DFT results

1. CoFeS$_4$ (P2/m, #10): r²SCAN unscreened Drude plasma energy 2.18 eV, unscreened plasma energy (minimum over polarisation directions) 1.86 eV, lowest-energy plasmon 22.98 eV, fraction of incident sunlight absorbed by an opaque specimen 61 %, VLT (10 nm film) 34 %, width of the hyperbolic region 0.00 eV